clausthalite (PbSe), La_Pb
functional: HSE06
remark: further charges may be stable
transition level above valence band (+1/0): 0.72 eV
transition level below conduction band (+1/0): 0.00 eV

Zn2Si2As3P (C2), Si vacancy
functional: r²SCAN with HSE06 band edges
transition level above valence band (-2/-3): 1.29 eV
transition level below conduction band (-2/-3): 0.50 eV
transition level above valence band (-3/-4): 1.67 eV
transition level below conduction band (-3/-4): 0.12 eV

tetragonal ordered In0.5Al0.5P (I-42d, no. 122), P_In
functional: DD-RSH-CAM
transition level above valence band (-1/-2): 2.45 eV
transition level below conduction band (-1/-2): 0.02 eV

GdFeO3-type BaZrS3, Zr_Ba
functional: DD-RSH-CAM
remark: further charges may be stable
transition level above valence band (+2/+1): 1.97 eV
transition level below conduction band (+2/+1): 0.02 eV